Simulation summary

Task: estimate the LDA result for MgPt8 [I4/mmm].
Answer: density of states within about 0.4 eV of the Fermi level 1.034 states/eV per atom

Task: estimate the optB88-vdW result for Bi-site Pb in rhombohedral Sc₄C₂Bi [R-3m, #166] (site fraction 1/4).
Answer: density of states within about 0.4 eV of the Fermi level 0.611 states/eV per atom

Q: What does r²SCAN give for monoclinic La₄OsRhFe₂Si₈ [Cm, #8]?
A: The density of states within about 0.4 eV of the Fermi level is 0.465 states/eV per atom and the energy of mixing from La2OsFeSi4 and La2RhFeSi4 in the Amm2 structure is -2.743 meV/atom.

Q: What does PBEsol give for trigonal Zr₃CuAl₃Si₂ [P31m, #157]?
A: The density of states within about 0.4 eV of the Fermi level is 0.401 states/eV per atom.